{"compound": "fluorinated wurtzite ZnO(10-10) slab, 11.9 F per nm²", "system": "surface F atom (bonded to Zn, and to Mo of the adsorbate; 0.1 Å below the adsorbate-free surface's top heavy atom) beside intact adsorbed MoO2Cl2, adsorption density 0.75 nm⁻²", "method": "r2SCAN+rVV10", "remark": "the surface is metastable, as it has a lower form; partly dissociated, with a bond stretched by over 18%; at best metastable, as a reacted form is lower; a bond of the surface opens", "F-Zn bond distance [angstrom]": 1.89, "F–Mo bond length to the adsorbate [angstrom]": 2.11}